AlY3O6 (R3), -3.6% strain applied along the [11-20] axis / PBEsol / volume 12.4 Å³/atom